CdSSe4 [Pmn21], -0.8% uniaxial strain along [100] by MACE-MPA-0+D3(BJ) (machine-learned potential) -> volume 31.3 Å³/atom
Sc2Ge2Te5 [P3m1], P3m1 order with 29% unlike pairs by rev-vdW-DF2 -> density of states within about 0.4 eV of the Fermi level 0.415 states/eV per atom, energy relative to the P-3m1 order 29.02 meV/atom
Fe3Si2O8 [P21/c] by r²SCAN -> largest spin moment on one atom 4.100 μB
Au6CSi2 [P-62m], at 12 GPa by GGA-PBEsol -> volume 14.7 Å³/atom